Calculated properties

| compound | symmetry | system | method | remark | highest zone-center phonon frequency [cm⁻¹] |
|---|---|---|---|---|---|
| AsGa₃PSb | Cm, #8 | - | PBEsol | without LO-TO splitting | 349 |
| BCFe₂ | Amm2, #38 | - | PBEsol | without LO-TO splitting | 767 |
| HgScAu2Si2 | P-6m2 | - | PET-OMAD-S (machine-learned potential) | without LO-TO splitting | 323 |
| Cu₂ZnZr | Fm3̄m, #225 | - | PET-OMAD-S (machine-learned potential) | without LO-TO splitting | 224 |
| Ga8TeSe7 | P3m1 | +0.75% uniaxial strain along [11-20] | PET-MAD-S 1.6+D3(BJ) (machine-learned potential) | without LO-TO splitting | 307 |
| F₆InNb | Fm3̄m, #225 | - | SevenNet-0 (machine-learned potential) | without LO-TO splitting | 610 |
| Ni₃Al (trinickel aluminide) | Fm3̄m, #225 | - | PET-OMat-S (machine-learned potential) | without LO-TO splitting | 322 |
| Cu₂ZnSiS₄ (CZSiS) | Pc, #7 | (001) plane strained biaxially by -1.5% | r2SCAN | without LO-TO splitting | 525 |
| Au₄ScZn₃ | P4/mmm, #123 | - | PBEsol | without LO-TO splitting | 231 |
| HfMo₅Nb₂ | I4/mmm, #139 | - | PET-OMAD-S (machine-learned potential) | without LO-TO splitting | 244 |
| CuInSn | P4₂/mmc, #131 | - | PET-OMat-S (machine-learned potential) | without LO-TO splitting | 152 |
| Bi₂Mn₂Sr | I4/mmm, #139 | under 0.5 GPa | SevenNet-l3i5 (machine-learned potential) | doubtful: it relaxed to a cell whose proportions differ from the given one's by over 8%; without LO-TO splitting | 117 |
| Al₃CuRh₂ | P3m1, #156 | - | PET-MAD-S 1.6 (machine-learned potential) | without LO-TO splitting | 379 |
| BeCdGeS3O | P1 | - | r2SCAN | without LO-TO splitting | 802 |
| D019 Fe₃Sn | - | - | PBEsol | without LO-TO splitting | 272 |
| CdSSe₂Zn₂ | Cm, #8 | - | Stillinger-Weber (force field) | without LO-TO splitting | 432 |